MS2 predicts that a Ba-on-K substitution (Ba_K) in hexagonal KAu5 (#191) (on 1 of 6 sublattice sites) (remark: doubtful: it includes the strain energy of another functional's geometry) has a substitutional energy of -1.63 eV.

PBE predicts that the (110) surface of Zn2GeO4 (I-42d) (5.0 Å film) has an electron affinity of 5.40 eV.